r2SCAN meta-GGA run on Cu4Si (space group I4/m, no. 87) finished: temperature coefficient of resistivity at 300 K = 0.37 % per K, electrical resistivity at 77 K = 0.79 μΩ cm, 300 K resistivity of a 8 nm line along the most conductive of the three axes = 16 μΩ cm, current-weighted MFP at 300 K = 17 nm, Drude relaxation time at 300 K = 15 fs, κel at 300 K from the Wiedemann–Franz relation = 130 W/m·K
r2SCAN meta-GGA run on Ti2NbC (space group C2/m, no. 12) finished: temperature coefficient of resistivity at 300 K = 0.37 % per K, electrical resistivity at 77 K = 6.8 μΩ cm, 300 K resistivity of a 8 nm line along the most conductive of the three axes = 31 μΩ cm, current-weighted MFP at 300 K = 2.8 nm, Drude relaxation time at 300 K = 6.3 fs, κel at 300 K from the Wiedemann–Franz relation = 17 W/m·K